| crystal | space group | case | method | remark | surface energy [J/m²] |
|---|---|---|---|---|---|
| intermetallic Ca2LaIr (110) | Pnma, no. 62 | film 8.9 angstroms in thickness | HSE06 | doubtful: it includes the strain energy of another functional's geometry | 0.58 |
| ferruccite (NaBF4) | - | (100) surface, film 3.4 angstroms in thickness | PBEsol | - | 0.13 |
| intermetallic SrMgAuAg (11-20) | R3m, no. 160 | film 9.4 angstroms in thickness | PET-OMAD-S (machine-learned potential) | - | 0.74 |
| ordered CdSe0.2Te0.8 (100) | I-4m2, no. 119 | film 9.1 angstroms in thickness | LDA | doubtful: it includes the strain energy of another functional's geometry | 0.35 |
| titanium manganese antimonide TiMn2Sb | Fm-3m, no. 225 | (110) surface, film 6.4 angstroms in thickness | PBEsol | doubtful | 1.95 |
| cobalt sulfide CoS2 | Pa-3, no. 205 | (001) surface, film 8.1 angstroms in thickness | CHGNet 0.3.0 (machine-learned potential) | - | 0.47 |
| intermetallic SrIr2CuGa4 (11-20) | R-3m, no. 166 | film 8.5 angstroms in thickness | vdW-DF-cx | doubtful: it includes the strain energy of another functional's geometry | 1.30 |
| intermetallic Ca8Y (001) | I4/mmm, no. 139 | film 8.2 angstroms in thickness | PBEsol | - | 0.54 |
| intermetallic PtAgCu2 (110) | P4/mmm, no. 123 | film 7.9 angstroms in thickness | HISS | doubtful: it includes the strain energy of another functional's geometry | 1.44 |
| magnesium lanthanum oxide MgLa2O4 | Cmce, no. 64 | (110) surface, film 10.0 angstroms in thickness | WC | doubtful: it includes the strain energy of another functional's geometry | 1.42 |
| magnesium yttrium nitride MgY3N | R-3c, no. 167 | (10-10) surface, film 5.9 angstroms in thickness | BEEF-vdW | doubtful: it includes the strain energy of another functional's geometry | 1.17 |
| Ni5O8 | C2/m | (100) surface, 4.5 Å film | PBEsol+SOC | not the ground state; doubtful: it includes the strain energy of another functional's geometry | 0.60 |